Q: What does r2SCAN meta-GGA give for orthorhombic Tl3FeO6 (Cmc2_1)?
A: The first-neighbor distance r(Fe–O) is 1.84 Å and the first-neighbor distance r(Tl–O) is 2.21 Å.